* tetragonal ordered Ge0.25Si0.75C [P-4m2]: DFT (r2SCAN) volume per atom 11 Å^3/atom